Computed values

PET-OMAD-S+D3(BJ) (machine-learned potential) gives InGaAl4N6 in R3 a K<sub>0</sub> of 188 GPa. PBEsol predicts that HfRe<sub>2</sub> in P6<sub>3</sub>/mmc has a lattice parameter a of 5.219 Å, a c-axis lattice parameter of 8.554 Å, a D<sub>calc</sub> of 18.14 g/cc, an average nearest-neighbor distance of 2.717 Å and a shortest nearest-neighbor distance of 2.527 Å. Experiment gives it a = 5.254, c = 8.6 Å (C14).